Computed values

Within vdW-DF2, an otherwise bare TiN(100) slab with adsorbed ethanethiol (molecular adsorption, coverage 0.86 nm⁻²) is found to have a closest bonding distance of adsorbate S to surface Ti of 2.80 Å.